Simulation summary

| Formula | Case | Method | Hirshfeld spin population on the lone H on the central Ge | Lowest Hirshfeld spin population on one methyl ligand | Highest Hirshfeld spin population on one methyl ligand | Hirshfeld spin population on the Cl atom |
|---|---|---|---|---|---|---|
| gaseous GeHMe2Cl⁺ | doublet, cation of: chlorodimethylgermane | ωB97X-D3(BJ) | 0.03 | 0.05 | 0.65 | 0.10 |